crystal & symmetry & case & method & remark & result \\
\hline
amorphous indium gallium oxide (1:1 In:Ga) with one O replaced by F & - & at an O site originally bonded to Ga at 1.83 Å, In at 2.11 Å, In at 2.16 Å & DFT-r2SCAN & a learned potential made the glass; not checked against measurements; one site in one model & Fermi level, counted upwards from the conduction band minimum, at which the ion takes two electrons and parts into a neutral O vacancy and a distant ion (charge +1) 0.78 eV \\
α-cristobalite SiO₂(101) with 4.9 Q³ silanols/nm² & - & Cl atom (bonded to Ga; accepting 2 H bonds from O) of intact adsorbed GaMe2Cl, coverage 0.61 per nm² & HSE06 ΔSCF on r2SCAN+rVV10 geometries & its lab check passed, but had no case like this & core-level Cl 2p3/2 binding energy (from the vacuum level of the adsorbate-free surface, calibrated to one measured line) 204.27 eV \\
rutile GeO₂ & - & complex of an arsenic-for-germanium substitution and an arsenic-for-germanium substitution (As(Ge)–As(Ge)), charge 0, atom: As with 6 O at 1.94 to 2.14 Å, part of the defect & PBEsol ΔSCF on r2SCAN geometries & such values missed their lab check & core-level As 3d binding-energy shift (relative to As on Ge's site at charge +1) -2.26 eV \\
the reaction Hf(NH2)I3* → Hf(NH)I3* + H* on Hf/N-terminated HfN(100) & - & - & harmonic transition-state theory on RPBE//rev-vdW-DF2 & - & log10 of the forward rate constant in s⁻¹ (200 °C) -0.2; log10 of the forward rate constant in s⁻¹ (300 °C) 2.1; log10 of the forward rate constant in s⁻¹ (400 °C) 3.8; log10 of the backward rate constant in s⁻¹ (300 °C, per site at unit coverages) -3.3 \\
rhombohedral BaTiO₃ & R3m & ruthenium-for-barium substitution (Ru(Ba)) & DFT-r2SCAN & - & distance from the Ru atom to its nearest neighbour, O (charge 0) 1.97 Å; displacement of the Ru atom from the lattice site (charge 0) 1.06 Å; distance from the Ru atom to its nearest neighbour, O (charge -1) 2.02 Å; displacement of the Ru atom from the lattice site (charge -1) 1.62 Å; distance from the Ru atom to its nearest neighbour, O (charge -2) 2.08 Å; displacement of the Ru atom from the lattice site (charge -2) 1.73 Å \\
sphalerite-structure GaN:(Be,Sn) with 25 at.% Be and 25 at.% Sn relative to all cations & - & stress-free, one quasi-random Ga24Be12Sn12N48 cell & DFT-r2SCAN & not checked against measurements & lattice constant a 4.487 Å \\
wurtzite GaN & P6₃mc & platinum at an interstitial site (Ptᵢ), charge +1, spin 1/2, about C1 symmetry, nucleus: Pt with 3 N at 1.95 to 2.45 Å and 5 Ga at 2.23 to 2.67 Å, part of the defect and with the most spin & r2SCAN on HSE06 geometries & transition-metal guests' couplings missed their lab check; the orbital term is left out, and may be large; in a test radical the isotropic part was over 25% off the all-electron value & axial ¹⁹⁵Pt hyperfine coupling b (A∥ = a + 2b) -151 MHz \\
amorphous In-Zn oxide (In:Zn = 1:3) & - & Zn atom (bonded to 4 O and 1 H; to 4 O without the defect; 1.81 Å from the defect) at an O vacancy holding two H (charge 0; as two H on metals; the missing O was bonded to 1 In and 3 Zn; nearest metals In at 2.0 Å, Zn at 2.1 Å, Zn at 2.1 Å, Zn at 2.3 Å and In at 3.3 Å) & HSE06 on r2SCAN geometries & such values missed their lab check; a learned potential made the glass & quadrupole coupling C_Q of ⁶⁷Zn 31.0 MHz \\
surface reaction HCHO* → CH₂* + O* over Ir(111) in the presence of 3.1 adsorbed acac groups per nm² & - & 1.61 nm² cell, acac: acetylacetonate & harmonic transition-state theory on RPBE//rev-vdW-DF2 & the layer rearranges into a higher form than its reference, and a lower one may exist; the layer has a lower arrangement that the search missed; the barrier may be too high, as the path starts above the reactants' lowest state; the search may have missed a lower arrangement of the layer; the reactant is unbound in this method, so this means little & log10 of the forward rate constant in s⁻¹ (200 °C) -6.5; log10 of the forward rate constant in s⁻¹ (300 °C) -3.1; log10 of the forward rate constant in s⁻¹ (400 °C) -0.7 \\
TiF4 adsorbed on Al-terminated γ-TiAl(110) precovered with 3.7 CH3CH(CH2)CH3 per nm² & - & 1.37 nm² cell & RPBE//rev-vdW-DF2 & the same calculation in rev-vdW-DF2 missed its lab check on clean surfaces; the surface itself rearranges; may include a further rebuilding of the surface & adsorption energy (negative if bound) -0.12 eV; change in adsorption energy from the clean surface (positive if weaker) 1.37 eV \\
amorphous In-Ga-Zn oxide (In:Ga:Zn = 4:1:1) & - & In atom (neighbours O at 2.07, 2.14, 2.14, 2.17 and 2.26 Å; nearest metal In at 3.25 Å; 2.89 Å from the defect) at interstitial H (charge +1; as a hydroxyl; nearest metals Ga at 2.7 Å, In at 2.7 Å, In at 2.8 Å, In at 2.9 Å and In at 3.0 Å) & LAK ΔSCF on r2SCAN geometries & not checked against measurements; a learned potential made the glass; includes a lasting rearrangement of the glass; without the cell's charged background, about 0.2 eV higher per unit of positive charge & core-level In 3d binding-energy shift (relative to its element's mean in the defect-free film) 0.63 eV \\
clean Mo(110) surface & - & band of the C-H stretch of CH3 bonded to N (the higher in wavenumber of 2 such; 2 modes per cell) at the reacting site after the step SiMe3(NMe2) → SiMe3* + NMe2*, 1.1 nm² cell & r2SCAN+rVV10 & the product may have lower forms & mean length of the stretching bonds 1.101 Å; Cartesian force constant between the bond's two atoms (along the bond) 27.5 eV/Å² \\
reaction of Nb(CH₃O)₅ with HI to form Nb(CH₃O)₄I and CH₃OH in the gas phase & - & - & collision theory for hard spheres 5 Å across & not checked against measurements; no saddle was found, and the real rate may be far lower & log10 of an upper bound on the rate constant in cm³ molecule⁻¹ s⁻¹ (100 °C, high-pressure limit) -9.6; log10 of an upper bound on the rate constant in cm³ molecule⁻¹ s⁻¹ (200 °C, high-pressure limit) -9.6; log10 of an upper bound on the rate constant in cm³ molecule⁻¹ s⁻¹ (300 °C, high-pressure limit) -9.5; log10 of an upper bound on the rate constant in cm³ molecule⁻¹ s⁻¹ (400 °C, high-pressure limit) -9.5 \\
GeO₂/Ge(001) interface & - & Ge atom (bonded to 4 O at 1.73 to 1.90 Å; 2.6 Å from the defect's centre; 4.9 Å into the amorphous GeO2 from the other interface) at interstitial H (charge +1; 3.8 Å into the amorphous GeO2 from the interface) in a stack & DFT-HSE06 & one small model of the interface & intrinsic-atomic-orbital (IAO) charge of Ge (ground state) 1.66 e \\
Cl2 adsorbed on aminated monoclinic HfO2(001), with 3.8 bridging NH2 and 3.8 bridging OH per nm² & - & coverage 0.95 per nm², reacted: split into Cl (on Hf) and Cl (on N), 1 Cl-Cl bond opened & r2SCAN+rVV10 & not checked against measurements; the surface is metastable, as it has a lower form; other products may be lower & reactive adsorption energy from the gas (negative if exothermic) -1.51 eV \\
H₂* → 2 H* on MeCp-precovered Ru(0001) (2.5 MeCp nm⁻²) & - & 1.59 nm² cell & r2SCAN+rVV10//rev-vdW-DF2 & the same calculation in rev-vdW-DF2 missed its lab check on clean surfaces' barriers & reverse activation barrier from the separately adsorbed products 0.87 eV; energy of the transition state relative to the gas-phase reactant -0.53 eV \\